First-principles data

compound; symmetry; case; theory; remark; result
titanium trialuminide (TiAl3); I4/mmm, #139; copper substitutional on titanium; r²SCAN; not checked against measurements; solution energy (against bulk Cu and bulk Ti) 2.15 eV
TaB2; P6/mmm; Cu on Ta's site; optB86b-vdW on r2SCAN geometries; not checked against measurements; solution energy (against bulk Cu and bulk Ta) 2.12 eV
phosphosilicate glass with one P to eight Si (modelled as Si32P4O74); -; one Ne atom, at one cell's lowest site, centred 2.95 Å from the nearest atom of the undisturbed glass, closest contact Ne to O 2.96 Å; r2SCAN+rVV10; "not checked against measurements; the glass is a bond-switching model"; "solution energy (from the free gas, negative if bound) -0.16 eV; zero-point correction to the solution energy 0.01 eV"
molybdenum monocarbide (MoC); P-6m2, #187; ruthenium substitutional on carbon; PBEsol on r2SCAN geometries; "not checked against measurements; may not be converged with the cell's size"; solution energy (against bulk Ru and diamond) 7.11 eV
TiTaN2; I41/amd, #141; aluminum substitutional on titanium, ordered alloy; PBEsol on r2SCAN geometries; not checked against measurements; solution energy (against bulk Al and bulk Ti) 1.72 eV
K interstitial in a-Al3O3N; -; net charge +1, Fermi energy at midgap, cell average over ground-state sites; HSE06 on r2SCAN geometries; "not checked against measurements; a learned potential made the glass; the glass settled further in some cells"; solution energy (against a free K atom) -0.86 eV
an extra Cd atom in organosilicate glass (SiCOH) with CH2 as a quarter of its bridges; -; charge +2, Fermi level at mid-gap, mean over cells' lowest sites; r²SCAN; "not checked against measurements; the glass is a bond-switching model"; "solution energy (against bulk Cd) 4.15 eV; solution energy (against a free Cd atom) 3.08 eV"
organosilicate glass (SiCOH) with 25% of the bridging O atoms replaced by CH2 (Si32C16O48H32 supercell); -; one He atom, most favorable site in one cell, center to nearest glass atom 2.79 Å before insertion, shortest contact after insertion 2.80 Å for He–H; PBE0-D3(BJ) on r2SCAN+rVV10 geometries; "not checked against measurements; the glass is a bond-switching model"; solution energy (from the free gas, negative if bound) -0.04 eV
an extra Ru atom in amorphous MgSiO3; -; charge +1, Fermi level at mid-gap, mean over cells' lowest sites; HSE06 on r2SCAN geometries; "not checked against measurements; a learned potential made the glass; the glass settled further in some cells"; solution energy (against a free Ru atom) -2.47 eV
W; Im-3m; Na on W's site; optB86b-vdW on r2SCAN geometries; not checked against measurements; solution energy (against bulk Na) 3.50 eV
non-crystalline Si4O5N2; -; one NO molecule, most favorable site in one cell, center to nearest glass atom 2.94 Å before insertion, shortest contact after insertion 2.77 Å for N–O; r2SCAN on r2SCAN+rVV10 geometries; "not checked against measurements; a learned potential made the glass; the search can miss sites where the gas takes an electron or reacts"; solution energy (from the free gas, negative if bound) -0.12 eV
hafnium nitride (HfN); Fm-3m, #225; interstitial cobalt; r²SCAN; "not checked against measurements; it pushes an atom of N off its site"; solution energy (against bulk Co) 6.44 eV